a free-standing (101) film of 6 cation layers cut from anatase (I41/amd) TiO2 (2×1 cell, bare, doped with 2 In for Ti and 1 O vacancy per 39 Å² cell, dopants in the middle layers) was studied in one-shot HSE06 on r2SCAN+rVV10 orbitals and geometries (remark: not checked against measurements), where its solution energy (taking up bixbyite In2O3 and giving off rutile TiO2) equals 1.356 eV per In.